| formula | space group | case | functional | ionization potential (IP) [eV] |
|---|---|---|---|---|
| (112̄0)-oriented Rb₄SeTe surface | R3̄m, rhombohedral | 11.6 Å slab | HSE06 | 3.9 |
| HfS₂ | - | freestanding sheet | PBE0@PBE | 7.3 |